Q: What does DFT (r2SCAN) give for a Ga atom (with a share of the trapped electrons; neighbours O at 1.85, 1.91 and 1.97 Å; nearest metal Zn at 2.51 Å; 4.21 Å from the defect) at interstitial H (charge -1; as a hydroxyl; nearest metals Ga at 2.4 Å, Ga at 2.6 Å, Zn at 2.6 Å, Ga at 2.7 Å and Zn at 2.9 Å) in a-Ga-Zn-O (cation ratio Ga:Zn = 5:1) (remark: not checked against measurements; a learned potential made the glass; metals trap two of the electrons; includes a lasting rearrangement of the glass; without the cell's charged background, about 0.2 eV higher per unit of positive charge; with the core hole its sign may differ)?
A: The ΔE_B(Ga 1s, initial state) with respect to the pristine-film Ga average is 0.19 eV and the Ga 1s binding energy shift in the initial-state approximation, relative to the same atom without the defect is 0.20 eV.

Task: estimate the DFT (r2SCAN) result for a Ga atom (neighbours O at 1.82, 1.83, 1.88 and 1.89 Å; nearest metal Zn at 2.85 Å; 3.8 Å from the defect) at interstitial H (charge +1; as a hydroxyl; nearest metals Ga at 2.3 Å, Zn at 2.6 Å, Zn at 2.6 Å, Ga at 3.0 Å and Zn at 3.3 Å) in amorphous Ga-Zn oxide (Ga:Zn = 2:1) (remark: not checked against measurements; a learned potential made the glass; without the cell's charged background, about 0.2 eV higher per unit of positive charge; with the core hole its sign may differ).
Answer: ΔE_B(Ga 1s, initial state) with respect to the pristine-film Ga average 0.31 eV and Ga 1s binding energy shift in the initial-state approximation, relative to the same atom without the defect 0.30 eV

Task: estimate the DFT (r2SCAN) result for a Ga atom (neighbours O at 1.83, 1.83, 1.86 and 1.97 Å; nearest metal Zn at 3.08 Å; 2.37 Å from the defect) at interstitial H (charge +1; as a hydroxyl; nearest metals Ga at 2.4 Å, Ga at 2.4 Å, Ga at 2.7 Å, In at 3.1 Å and Ga at 3.1 Å) in amorphous multicomponent oxide with In, Ga and Zn cations in a mole ratio of 1:4:1 (remark: not checked against measurements; a learned potential made the glass; without the cell's charged background, about 0.2 eV higher per unit of positive charge; with the core hole its sign may differ).
Answer: ΔE_B(Ga 1s, initial state) with respect to the pristine-film Ga average 0.35 eV and Ga 1s binding energy shift in the initial-state approximation, relative to the same atom without the defect 0.43 eV

Task: estimate the DFT (r2SCAN) result for a Ga atom (neighbours O at 1.77, 1.86, 1.86 and 1.93 Å; nearest metal Ga at 3.15 Å) in a-In-Ga-O (cation ratio In:Ga = 1:2) (non-defective cell, melt-quench realization 7) (remark: not checked against measurements; a learned potential made the glass).
Answer: ΔE_B(Ga 1s, initial state) with respect to the pristine-film Ga average -0.20 eV